Relaxed structures from a DFT study of these cases:
- Au on Si's site with added H near the interface of HfO2/SiO2 on Si0.75Ge0.25(001) strained to Si
- Au on Si's site near the interface of HfO2/SiO2 on Si0.75Ge0.25(001) strained to Si

They can include metastable forms and reference structures, such as a clean host or a free molecule. Learned potentials proposed many of the starting structures, and made any amorphous part.

A periodic cell (AuGe22H5Hf33O130Si99, charge -2), relaxed in r2SCAN:
290
Lattice="10.8885 0 0 0 10.8885 0 1.0626 -0.3853 38.1647" pbc="T T T"
O 2.832 2.76 0.037
O 8.304 8.125 0.09
Si 4.035 3.858 0.22
Si 9.465 9.265 0.202
Si 1.588 1.743 0.326
Si 1.99 7.054 0.298
Si 4.062 9.379 0.278
Si 7.197 6.977 0.403
Si 7.493 1.794 0.487
Si 9.133 3.562 0.482
Ge 2.82 0.049 1.536
Si 0.233 8.133 1.495
Si 8.501 0.041 1.634
Si 5.664 2.766 1.589
Si 3.055 5.498 1.637
Ge 5.58 8.175 1.631
Ge 8.294 5.382 1.728
Ge 0.061 2.749 1.761
Si 4.29 1.373 2.927
Ge 1.549 4.202 3.003
Si 9.8 6.782 2.959
Si 1.51 9.514 2.966
Ge 7.013 9.603 2.976
Si 6.899 4.075 3.119
Si 4.325 6.795 3.108
Si 9.758 1.283 3.169
Si 5.606 0.043 4.367
Ge 2.934 2.728 4.354
Si 8.326 2.7 4.417
Si 0.189 5.502 4.436
Ge 8.396 8.145 4.353
Si 2.899 8.191 4.367
Si 5.636 5.451 4.504
Si 0.249 10.833 4.466
Si 1.587 1.36 5.79
Si 6.967 1.359 5.762
Si 4.247 4.098 5.796
Si 9.706 4.087 5.765
Si 1.555 6.847 5.76
Si 7.027 6.802 5.811
Si 9.733 9.51 5.778
Si 4.275 9.551 5.752
Ge 8.35 -0.012 7.148
Si 11.085 2.727 7.12
Si 5.643 8.181 7.124
Si 2.962 0.041 7.164
Ge 5.606 2.712 7.158
Si 8.383 5.45 7.179
Ge 2.889 5.477 7.175
Ge 11.059 8.14 7.183
Si 9.758 1.366 8.507
Si 1.498 4.09 8.534
Si 4.317 6.835 8.531
Si 6.99 9.489 8.541
Ge 1.571 9.564 8.547
Si 4.28 1.365 8.598
Ge 6.987 4.102 8.579
Si 9.702 6.782 8.603
Si 5.694 -0.014 9.903
Si 11.042 -0.001 9.917
Si 2.916 2.812 9.884
Si 5.576 5.463 9.947
Ge 8.357 2.635 9.951
Si 11.059 5.429 9.964
Ge 2.955 8.169 9.966
Si 8.339 8.156 9.958
Si 1.562 1.393 11.142
Si 4.25 4.112 11.327
Si 9.656 4.099 11.312
Si 1.522 6.816 11.335
Si 6.97 6.788 11.313
Si 4.362 9.571 11.296
Si 6.983 1.267 11.356
Si 9.699 9.525 11.356
H 6.713 3.688 11.823
Ge 2.988 0.142 12.546
Ge 11.058 2.664 12.55
Au 5.749 2.797 12.748
Si 2.962 5.545 12.658
Ge 5.68 8.19 12.748
Si 11.092 8.192 12.713
Si 8.345 -0.023 12.761
Ge 8.324 5.473 12.783
Ge 1.592 4.072 13.875
Si 1.651 9.612 13.868
Si 9.744 1.344 14.066
Si 4.357 1.384 14.065
Si 9.758 6.859 14.117
Si 4.242 6.885 14.173
Si 7.002 4.135 14.307
Ge 7.039 9.556 14.328
Si 2.669 2.478 15.217
Si 10.975 5.218 15.249
Si 0.542 0.197 15.288
Si 3.267 8.757 15.329
Si 8.759 3.032 15.37
Si 5.036 10.425 15.382
Si 5.886 5.815 15.492
Si 8.253 7.893 15.635
O 1.547 1.403 15.764
O 9.941 4.082 15.903
O 7 6.912 15.995
H 0.879 5.845 16.335
O 3.07 3.31 16.576
O 8.249 2.205 16.71
O 11.198 10.259 16.712
H 5.292 -0.109 16.814
O 2.48 8.639 16.822
O 5.114 5.462 16.907
O 8.926 8.131 17.142
Si 1.291 9.368 17.658
Si 2.609 3.387 18.109
O 6.489 3.568 18.079
Si 7.879 2.74 18.174
O 10.05 5.936 18.172
O 1.085 3.981 18.27
Si 5.317 4.668 18.273
Si 9.808 7.529 18.354
O 11.239 8.277 18.415
O 9.225 3.5 18.727
O 2.701 1.915 18.76
O 3.838 4.218 18.808
Si 10.517 4.512 18.8
O 1.985 10.264 18.834
O 7.467 1.525 19.148
O 5.943 5.583 19.472
Si 2.078 0.756 19.662
O 9.02 7.742 19.805
O 0.573 1.271 20.043
O 6.677 10.08 20.147
Si 7.542 0.556 20.412
O 10.742 4.771 20.387
O 9.133 0.249 20.622
O 2.927 0.573 21.034
Si 6.376 5.18 20.971
Si 10.404 1.031 21.207
O 7.823 4.539 21.276
Si 9.196 7.984 21.391
Hf 6 8.79 21.446
O 5.279 4.143 21.609
O 6.363 6.649 21.691
O 7.082 1.213 21.811
O 3.247 5.753 21.831
O 10.346 8.959 21.789
Hf 9.726 4.466 21.965
O 10.041 2.414 22.06
O 4.149 8.227 22.064
O 7.843 8.552 22.213
O 2.834 3.141 22.33
O 9.33 6.578 22.259
O 1.547 7.697 22.315
Si 3.881 4.357 22.351
O 11.069 0.285 22.492
Si 3.009 7.18 22.534
O 5.414 10.253 22.728
Hf 3.137 1.03 22.933
O 11.285 4.809 23.311
Hf 0.695 9.237 23.291
Hf 7.573 6.617 23.486
O 2.59 9.953 23.451
Hf 6.581 0.838 23.685
O 4.901 1.942 23.728
O 1.59 1.81 23.907
O 3.836 4.585 24.014
O 6.459 4.991 23.988
Hf 10.433 1.539 24.103
O 8.851 4.859 24.124
O 8.408 1.976 24.168
O 3.337 7.194 24.211
O 5.875 7.596 24.219
Hf 1.839 3.822 24.333
Hf 4.442 9.182 24.276
O 11.456 7.828 24.824
Hf 10.42 6.032 24.883
O 8.716 7.448 24.945
O 10.629 10.601 24.889
Hf 5.032 5.912 25.147
O 6.214 10.135 25.051
O 3.715 0.328 25.222
Hf 7.499 3.597 25.169
O 10.989 3.065 25.418
O 1.368 5.476 25.627
O 6.572 1.663 25.699
Hf 4.527 2.19 25.857
O 2.705 3.01 26.068
O 5.581 4.003 26.105
Hf 2.148 7.311 26.168
O 3.709 8.761 26.187
O 6.69 6.266 26.488
O 3.749 6.013 26.67
O 8.594 9.766 26.68
O 9.782 5.992 26.763
Hf 6.801 -0.249 26.91
Hf 8.288 7.582 26.935
Hf 10.514 10.413 26.941
O 1.449 0.767 27.009
O 1.273 9.114 27.027
O 7.99 3.75 27.064
Hf 3.021 10.468 27.055
O 9.918 1.444 27.193
Hf 0.932 2.706 27.309
O 4.694 0.894 27.51
O 6.492 8.806 27.714
Hf 6.5 4.907 28.048
O 1.936 6.898 28.23
O 9.964 7.941 28.175
O 7.262 1.126 28.348
O 10.382 3.907 28.355
Hf 8.869 2.488 28.53
O 2.225 3.788 28.478
O 4.886 3.685 28.636
Hf 3.374 5.462 28.652
O 8.016 6.162 28.706
Hf 9.947 5.848 28.899
O 5.215 6.388 29.005
O 2.76 9.713 29.027
O 10.61 10.327 29.028
Hf 0.824 8.504 29.132
Hf 5.585 1.876 29.345
O 0.913 1.859 29.502
Hf 5.754 8.323 29.538
O 7.287 3.459 29.555
O 5.403 10.48 29.813
O 3.716 1.499 30.042
O 11.057 6.926 30.266
O 9.269 1.874 30.426
Hf 2.346 2.962 30.351
O 2.889 5.107 30.537
O 7.37 8.19 30.517
Hf 10.888 0.481 30.737
Hf 3.601 10.357 30.673
O 9.524 4.656 30.884
O 4.393 8.464 31.042
O 0.899 9.35 31.043
O 5.835 2.498 31.385
Hf 7.914 3.233 31.545
O 1.935 0.843 31.748
O 1.038 3.673 31.803
Si 10.559 4.489 32.105
Si 7.696 8.389 32.086
O 3.486 3.367 32.221
O 7.056 4.922 32.212
O 9.156 7.827 32.349
Hf 11.149 7.857 32.297
O 9.864 0.084 32.425
O 2.375 7.2 32.409
O 7.448 9.938 32.452
Hf 2.495 5.17 32.613
Si 4.818 2.589 32.662
O 7.785 1.689 32.767
O 11.218 5.798 32.771
O 6.484 7.579 32.902
O 3.195 9.824 32.85
O 4.249 1.1 33.018
Si 8.39 0.233 33.069
Si 2.733 0.463 33.139
O 4.708 5.931 33.083
Hf 4.036 7.937 33.113
O 9.732 3.572 33.198
Si 6.358 5.924 33.235
O 5.427 3.306 33.992
O 11.173 8.715 34.08
O 1.905 0.767 34.45
O 2.428 5.178 34.569
O 7.168 5.822 34.643
O 8.239 0.048 34.687
Si 9.957 3.418 34.866
O 3.397 7.589 34.962
O 11.488 2.87 35.182
O 3.467 2.529 35.447
O 8.762 2.487 35.387
O 9.617 4.9 35.396
O 9.238 7.454 35.37
Si 5.095 2.785 35.525
Si 10.735 8.126 35.515
O 6.171 1.547 35.645
Si 1.936 1.948 35.577
Si 8.469 6.046 35.61
Si 2.42 6.427 35.598
Si 7.784 1.22 35.707
O 11.796 6.954 35.846
O 5.428 3.783 36.765
O 10.802 9.196 36.758
O 1.841 1.258 37.031
O 2.822 5.853 37.06
O 7.853 5.969 37.102
O 8.116 0.752 37.199
H 5.775 9.56 37.228
H 10.681 3.596 37.316
O 4.014 7.893 37.951

A periodic cell (AuGe22H5Hf33O130Si99, charge -1, net moment 1 μB), relaxed in r2SCAN:
290
Lattice="10.8885 0 0 0 10.8885 0 1.0626 -0.3853 38.1647" pbc="T T T"
O 2.838 2.766 0.054
O 8.309 8.133 0.105
Si 4.042 3.864 0.221
Si 9.471 9.272 0.201
Si 1.592 1.749 0.329
Si 1.995 7.06 0.298
Si 4.067 9.388 0.28
Si 7.203 6.982 0.404
Si 7.499 1.803 0.488
Si 9.14 3.572 0.485
Ge 2.826 0.057 1.541
Si 0.239 8.141 1.497
Si 8.508 0.051 1.634
Si 5.67 2.775 1.597
Si 3.064 5.505 1.637
Ge 5.586 8.182 1.631
Ge 8.302 5.392 1.734
Ge 0.066 2.756 1.764
Si 4.294 1.381 2.934
Ge 1.556 4.212 3.001
Si 9.807 6.794 2.963
Si 1.515 9.522 2.968
Ge 7.018 9.614 2.973
Si 6.906 4.088 3.124
Si 4.331 6.804 3.108
Si 9.761 1.293 3.171
Si 5.613 0.05 4.371
Ge 2.934 2.737 4.359
Si 8.335 2.712 4.419
Si 0.2 5.511 4.436
Si 2.906 8.198 4.365
Ge 8.402 8.162 4.353
Si 0.252 -0.046 4.466
Si 5.645 5.465 4.508
Si 1.584 1.367 5.795
Si 6.976 1.368 5.761
Si 4.256 4.106 5.793
Si 9.72 4.098 5.766
Si 7.038 6.821 5.812
Si 1.566 6.855 5.763
Si 9.74 9.523 5.783
Si 4.28 9.554 5.753
Si 11.083 2.734 7.136
Si 5.652 8.194 7.134
Si 2.959 0.039 7.157
Ge 8.359 0.007 7.155
Ge 5.613 2.719 7.154
Ge 2.905 5.484 7.175
Si 8.404 5.47 7.169
Ge 11.067 8.149 7.182
Si 9.746 1.386 8.537
Si 1.513 4.1 8.531
Si 4.327 6.841 8.538
Si 7.001 9.51 8.546
Si 4.281 1.362 8.576
Ge 7.002 4.125 8.551
Si 9.716 6.796 8.606
Ge 1.568 9.571 8.553
Si 5.686 0.002 9.905
Si 11.044 0.013 9.932
Si 2.923 2.794 9.869
Si 5.617 5.474 9.942
Ge 8.341 2.689 9.973
Si 11.083 5.439 9.961
Ge 2.965 8.176 9.969
Si 8.351 8.176 9.956
Si 1.578 1.392 11.157
Si 4.309 4.068 11.277
Si 9.688 4.12 11.318
Si 1.558 6.802 11.338
Si 6.996 6.81 11.32
Si 4.37 9.572 11.301
Si 6.935 1.333 11.352
Si 9.687 9.55 11.364
H 6.722 3.997 12.532
Ge 2.996 0.127 12.561
Ge 11.065 2.66 12.554
Si 3.008 5.486 12.665
Si 11.116 8.206 12.715
Si 8.292 0.008 12.784
Ge 8.418 5.552 12.781
Ge 5.683 8.19 12.754
Au 5.658 2.765 12.884
Ge 1.608 4.049 13.885
Si 1.666 9.609 13.886
Si 9.755 1.319 14.058
Si 4.314 1.298 14.161
Si 4.239 6.873 14.167
Si 9.82 6.897 14.157
Si 7.085 4.18 14.285
Ge 7.024 9.545 14.353
Si 0.53 0.173 15.308
Si 2.634 2.449 15.261
Si 11.009 5.216 15.263
Si 8.799 3.002 15.361
Si 3.248 8.713 15.359
Si 5.882 5.819 15.475
Si 5.022 10.356 15.457
Si 8.268 7.892 15.652
O 1.478 1.413 15.809
O 9.944 4.086 15.878
O 7.035 6.872 15.97
H 0.91 5.814 16.364
O 3.052 3.3 16.593
O 8.243 2.212 16.694
O 11.176 10.215 16.71
O 2.448 8.589 16.835
O 5.132 5.432 16.882
H 5.286 10.702 16.887
O 8.912 8.127 17.163
Si 1.274 9.345 17.675
Si 2.603 3.387 18.132
O 6.49 3.555 18.062
Si 7.88 2.731 18.172
O 10.041 5.928 18.168
O 1.082 3.984 18.283
Si 5.325 4.659 18.27
Si 9.791 7.517 18.378
O 11.222 8.268 18.444
O 9.228 3.491 18.713
O 2.701 1.918 18.782
O 3.842 4.226 18.802
Si 10.512 4.511 18.816
O 1.983 10.267 18.814
O 7.468 1.512 19.135
O 5.957 5.577 19.458
Si 2.07 0.747 19.669
O 8.998 7.726 19.818
O 0.561 1.254 20.04
O 6.666 10.076 20.147
Si 7.532 0.552 20.413
O 10.729 4.775 20.395
O 9.122 0.246 20.626
O 2.915 0.551 21.037
Si 6.378 5.182 20.967
Si 10.395 1.024 21.211
O 7.822 4.534 21.268
Si 9.188 7.983 21.404
Hf 5.995 8.791 21.457
O 5.275 4.148 21.598
O 6.367 6.652 21.683
O 7.064 1.216 21.805
O 3.241 5.75 21.826
O 10.346 8.955 21.779
Hf 9.716 4.46 21.981
O 10.037 2.411 22.057
O 4.146 8.223 22.061
O 7.839 8.558 22.225
O 2.839 3.133 22.323
Si 3.878 4.355 22.346
O 9.323 6.577 22.268
O 1.543 7.694 22.313
O 11.06 0.279 22.495
Si 3.005 7.176 22.533
O 5.395 10.261 22.732
Hf 3.135 1.023 22.934
O 11.284 4.805 23.312
Hf 0.69 9.231 23.292
Hf 7.568 6.618 23.494
O 2.584 9.947 23.457
Hf 6.571 0.839 23.686
O 4.891 1.942 23.738
O 1.589 1.806 23.902
O 3.831 4.586 24.008
O 6.458 4.989 23.985
Hf 10.431 1.534 24.108
O 8.85 4.853 24.123
O 8.404 1.97 24.165
O 3.334 7.192 24.21
O 5.87 7.596 24.217
Hf 1.838 3.819 24.334
Hf 4.437 9.178 24.281
O 11.453 7.822 24.824
Hf 10.419 6.026 24.888
O 10.626 10.596 24.892
O 8.715 7.442 24.951
O 6.216 10.134 25.048
Hf 5.028 5.906 25.146
O 3.713 0.323 25.225
Hf 7.497 3.593 25.171
O 10.991 3.059 25.419
O 1.367 5.471 25.629
O 6.572 1.658 25.701
Hf 4.532 2.184 25.872
O 2.71 3.002 26.062
O 5.579 3.996 26.097
Hf 2.147 7.306 26.168
O 3.707 8.759 26.188
O 6.689 6.258 26.488
O 3.748 6.008 26.669
O 8.595 9.758 26.682
O 9.78 5.985 26.767
Hf 6.812 -0.254 26.91
Hf 8.288 7.573 26.941
Hf 10.515 10.409 26.945
O 1.449 0.762 27.007
O 1.273 9.108 27.028
O 7.987 3.744 27.066
Hf 3.015 10.461 27.062
O 9.917 1.439 27.194
Hf 0.931 2.702 27.313
O 4.684 0.882 27.512
O 6.481 8.809 27.713
Hf 6.5 4.901 28.051
O 1.937 6.893 28.23
O 9.963 7.933 28.179
O 7.258 1.121 28.347
O 10.382 3.901 28.357
Hf 8.869 2.483 28.535
O 2.23 3.78 28.477
O 4.893 3.662 28.621
Hf 3.37 5.459 28.653
O 8.014 6.157 28.708
Hf 9.947 5.842 28.906
O 5.214 6.379 29.006
O 2.763 9.709 29.027
O 10.611 10.322 29.03
Hf 0.824 8.498 29.135
Hf 5.588 1.868 29.359
O 0.914 1.854 29.503
Hf 5.752 8.318 29.543
O 7.289 3.455 29.56
O 5.402 10.476 29.82
O 3.717 1.495 30.049
O 11.06 6.921 30.268
O 9.269 1.868 30.429
Hf 2.346 2.957 30.356
O 2.893 5.099 30.538
O 7.369 8.19 30.519
Hf 10.889 0.476 30.741
Hf 3.598 10.352 30.679
O 9.526 4.653 30.887
O 4.391 8.459 31.043
O 0.904 9.347 31.043
O 5.837 2.493 31.391
Hf 7.917 3.23 31.551
O 1.935 0.841 31.754
O 1.04 3.672 31.806
Si 10.562 4.488 32.108
Si 7.697 8.388 32.089
O 3.487 3.364 32.225
O 7.058 4.917 32.219
Hf 11.151 7.854 32.301
O 9.867 0.079 32.429
O 2.379 7.197 32.413
O 9.158 7.825 32.35
O 7.45 9.936 32.459
Hf 2.498 5.168 32.617
Si 4.819 2.586 32.668
O 7.79 1.687 32.774
O 11.22 5.797 32.776
O 6.485 7.576 32.904
O 3.196 9.821 32.854
O 4.249 1.098 33.028
Si 8.393 0.23 33.074
Si 2.734 0.46 33.144
O 4.709 5.928 33.09
Hf 4.038 7.935 33.117
O 9.735 3.571 33.202
Si 6.359 5.922 33.239
O 5.429 3.305 33.997
O 11.178 8.712 34.083
O 1.908 0.766 34.458
O 2.426 5.177 34.575
O 7.17 5.822 34.65
O 8.244 0.048 34.694
Si 9.96 3.419 34.869
O 3.398 7.589 34.967
O 11.489 2.87 35.193
O 8.764 2.491 35.396
O 9.621 4.9 35.402
O 9.242 7.455 35.38
O 3.47 2.53 35.46
Si 5.098 2.785 35.529
Si 10.739 8.126 35.518
Si 1.939 1.949 35.581
Si 8.473 6.047 35.612
Si 2.422 6.427 35.601
Si 7.786 1.222 35.709
O 6.174 1.548 35.654
O 11.8 6.956 35.861
O 5.433 3.784 36.77
O 10.805 9.2 36.761
O 1.845 1.261 37.039
O 2.829 5.856 37.065
O 7.86 5.97 37.109
O 8.117 0.758 37.206
H 5.779 9.573 37.233
H 10.693 3.616 37.325
O 4.017 7.903 37.959

A periodic cell (AuGe22H5Hf33O130Si99, charge -1, net moment 1 μB), relaxed in r2SCAN:
290
Lattice="10.8885 0 0 0 10.8885 0 1.0626 -0.3853 38.1647" pbc="T T T"
O 2.828 2.767 0.052
O 8.297 8.135 0.103
Si 4.032 3.866 0.218
Si 9.461 9.272 0.198
Si 1.583 1.75 0.326
Si 1.984 7.06 0.296
Si 4.055 9.388 0.275
Si 7.191 6.983 0.4
Si 7.489 1.802 0.485
Si 9.129 3.571 0.482
Ge 2.814 0.057 1.536
Si 0.228 8.141 1.493
Si 8.499 0.05 1.632
Si 5.66 2.777 1.592
Si 3.053 5.506 1.635
Ge 5.574 8.183 1.626
Ge 8.289 5.391 1.728
Ge 0.055 2.756 1.76
Si 4.28 1.386 2.926
Ge 1.542 4.213 2.997
Si 9.793 6.794 2.955
Si 1.502 9.523 2.963
Ge 7.005 9.616 2.968
Si 6.896 4.087 3.122
Si 4.32 6.805 3.104
Si 9.752 1.293 3.169
Ge 8.389 8.161 4.346
Si 5.6 0.057 4.359
Ge 2.918 2.737 4.354
Si 8.325 2.711 4.417
Si 0.181 5.512 4.429
Si 2.893 8.199 4.36
Si 5.632 5.464 4.504
Si 0.241 10.841 4.465
Si 4.266 9.566 5.738
Si 1.57 1.368 5.795
Si 6.964 1.368 5.756
Si 4.241 4.105 5.786
Si 9.707 4.098 5.765
Si 7.026 6.82 5.806
Si 1.546 6.856 5.751
Si 9.726 9.521 5.779
Ge 5.6 2.72 7.147
Si 11.067 2.732 7.138
Si 5.642 8.211 7.112
Si 2.947 0.041 7.155
Ge 8.343 0.002 7.15
Ge 2.879 5.482 7.159
Si 8.389 5.469 7.169
Ge 11.052 8.148 7.179
Si 9.72 1.385 8.535
Si 1.502 4.096 8.533
Si 4.288 6.876 8.489
Si 6.991 9.503 8.546
Ge 1.548 9.578 8.548
Si 4.283 1.354 8.575
Ge 6.979 4.127 8.551
Si 9.707 6.791 8.605
Si 5.681 -0.007 9.913
Si 11.025 0.016 9.928
Si 2.916 2.779 9.863
Si 5.585 5.535 9.879
Ge 8.312 2.68 9.979
Si 11.064 5.427 9.964
Ge 2.941 8.18 9.96
Si 8.342 8.169 9.958
Si 1.564 1.387 11.158
Si 4.268 4.149 11.231
Si 9.663 4.104 11.317
Si 1.542 6.797 11.332
Si 6.975 6.8 11.31
Si 4.356 9.559 11.297
Si 6.934 1.304 11.378
Si 9.684 9.54 11.365
H 6.048 4.048 11.801
Ge 2.97 0.105 12.555
Ge 11.054 2.658 12.555
Si 2.998 5.515 12.688
Si 11.086 8.174 12.719
Si 8.31 -0.001 12.797
Au 5.641 2.812 12.831
Ge 8.322 5.463 12.772
Ge 5.681 8.187 12.752
Ge 1.6 4.051 13.88
Si 1.644 9.58 13.883
Si 4.33 1.303 14.101
Si 9.753 1.331 14.079
Si 9.754 6.837 14.116
Si 4.263 6.872 14.187
Si 7.039 4.117 14.307
Ge 7.037 9.537 14.35
Si 2.659 2.456 15.236
Si 0.539 0.168 15.304
Si 10.989 5.21 15.255
Si 3.256 8.722 15.349
Si 8.782 3.013 15.39
Si 5.031 10.376 15.422
Si 5.903 5.792 15.499
Si 8.267 7.873 15.649
O 1.534 1.384 15.772
O 9.964 4.066 15.902
O 7.015 6.89 15.997
H 0.891 5.848 16.334
O 3.069 3.289 16.582
O 8.264 2.188 16.72
O 11.195 10.229 16.72
H 5.281 -0.138 16.847
O 2.472 8.608 16.833
O 5.123 5.436 16.902
O 8.938 8.115 17.147
Si 1.29 9.347 17.678
Si 2.613 3.373 18.122
O 6.503 3.559 18.063
Si 7.888 2.727 18.187
O 10.054 5.919 18.171
O 1.093 3.975 18.273
Si 5.329 4.652 18.279
Si 9.809 7.51 18.371
O 11.241 8.257 18.431
O 9.237 3.486 18.73
O 2.702 1.899 18.763
O 3.849 4.202 18.806
Si 10.526 4.501 18.815
O 1.989 10.253 18.835
O 7.461 1.518 19.156
O 5.955 5.568 19.47
Si 2.078 0.743 19.674
O 9.015 7.727 19.81
O 0.573 1.257 20.045
O 6.674 10.072 20.154
Si 7.54 0.548 20.422
O 10.75 4.766 20.395
O 9.131 0.245 20.625
O 2.928 0.558 21.04
Si 6.384 5.175 20.975
Si 10.404 1.023 21.213
O 7.83 4.531 21.274
Si 9.199 7.979 21.398
Hf 6.002 8.786 21.461
O 5.284 4.14 21.609
O 6.372 6.646 21.688
O 7.078 1.206 21.819
O 3.251 5.746 21.83
O 10.354 8.952 21.779
Hf 9.729 4.459 21.977
O 10.044 2.408 22.062
O 4.151 8.22 22.064
O 7.849 8.552 22.221
O 2.843 3.132 22.331
O 9.331 6.573 22.263
O 1.549 7.689 22.317
Si 3.885 4.351 22.353
O 11.068 0.277 22.497
Si 3.011 7.173 22.536
O 5.403 10.257 22.737
Hf 3.14 1.021 22.94
O 11.291 4.803 23.315
Hf 0.696 9.227 23.293
Hf 7.578 6.614 23.492
O 2.59 9.944 23.458
Hf 6.577 0.835 23.695
O 4.897 1.939 23.743
O 1.594 1.803 23.907
O 3.837 4.583 24.014
O 6.465 4.988 23.988
Hf 10.436 1.532 24.11
O 8.857 4.851 24.124
O 8.409 1.968 24.172
O 3.34 7.189 24.213
O 5.877 7.594 24.217
Hf 1.844 3.817 24.337
Hf 4.443 9.174 24.282
O 11.459 7.819 24.826
Hf 10.425 6.024 24.891
O 10.63 10.593 24.892
O 8.722 7.44 24.951
Hf 5.035 5.906 25.148
O 6.218 10.13 25.055
O 3.716 0.323 25.227
Hf 7.504 3.592 25.173
O 10.995 3.058 25.421
O 1.373 5.468 25.633
O 6.577 1.656 25.707
Hf 4.537 2.183 25.876
O 2.714 2.999 26.066
O 5.586 3.995 26.099
Hf 2.153 7.304 26.17
O 3.712 8.758 26.191
O 6.693 6.258 26.49
O 3.754 6.007 26.671
O 8.598 9.756 26.685
O 9.784 5.983 26.769
Hf 6.815 -0.257 26.915
Hf 8.292 7.571 26.942
Hf 10.518 10.407 26.945
O 1.451 0.76 27.008
O 1.276 9.106 27.029
O 7.993 3.743 27.068
Hf 3.018 10.46 27.062
O 9.919 1.437 27.195
Hf 0.934 2.7 27.315
O 4.688 0.88 27.515
O 6.485 8.805 27.716
Hf 6.503 4.899 28.052
O 1.941 6.891 28.232
O 9.967 7.931 28.18
O 7.261 1.118 28.352
O 10.385 3.899 28.36
Hf 8.872 2.481 28.536
O 2.231 3.778 28.479
O 4.895 3.658 28.62
Hf 3.373 5.456 28.653
O 8.017 6.155 28.709
Hf 9.949 5.839 28.907
O 5.217 6.375 29.009
O 2.765 9.707 29.028
O 10.612 10.32 29.031
Hf 0.826 8.496 29.136
Hf 5.59 1.866 29.361
O 0.916 1.851 29.503
Hf 5.753 8.314 29.544
O 7.291 3.452 29.561
O 5.404 10.473 29.822
O 3.719 1.493 30.05
O 11.062 6.92 30.27
O 9.272 1.868 30.431
Hf 2.347 2.954 30.356
O 2.895 5.097 30.539
O 7.371 8.187 30.519
Hf 10.89 0.474 30.741
Hf 3.6 10.35 30.679
O 9.526 4.653 30.887
O 4.392 8.456 31.044
O 0.905 9.345 31.044
O 5.837 2.492 31.392
Hf 7.918 3.229 31.551
O 1.935 0.84 31.753
O 1.039 3.671 31.805
Si 10.561 4.488 32.107
Si 7.697 8.385 32.089
O 3.485 3.361 32.226
O 7.057 4.916 32.216
Hf 11.151 7.852 32.299
O 9.867 0.077 32.429
O 2.377 7.196 32.412
O 9.158 7.822 32.352
O 7.45 9.933 32.458
Hf 2.497 5.167 32.615
Si 4.818 2.584 32.667
O 7.789 1.685 32.774
O 11.219 5.796 32.776
O 6.484 7.574 32.903
O 3.197 9.82 32.854
O 4.25 1.097 33.029
Si 8.392 0.228 33.073
Si 2.734 0.459 33.144
O 4.707 5.926 33.087
Hf 4.038 7.933 33.116
O 9.732 3.571 33.2
Si 6.357 5.92 33.236
O 5.428 3.305 33.996
O 11.177 8.712 34.082
O 1.905 0.764 34.456
O 2.425 5.174 34.573
O 7.167 5.82 34.646
O 8.24 0.045 34.693
Si 9.957 3.418 34.867
O 3.397 7.586 34.967
O 11.487 2.87 35.189
O 8.763 2.488 35.394
O 9.617 4.899 35.401
O 9.239 7.454 35.377
O 3.467 2.529 35.458
Si 5.094 2.785 35.526
Si 10.736 8.125 35.515
Si 1.935 1.949 35.578
Si 8.469 6.046 35.608
Si 2.418 6.425 35.598
Si 7.783 1.22 35.707
O 6.171 1.548 35.653
O 11.797 6.955 35.859
O 5.426 3.785 36.768
O 10.799 9.198 36.758
O 1.838 1.262 37.036
O 2.822 5.853 37.063
O 7.853 5.971 37.104
O 8.112 0.756 37.204
H 5.768 9.573 37.229
H 10.682 3.613 37.321
O 4.005 7.904 37.956
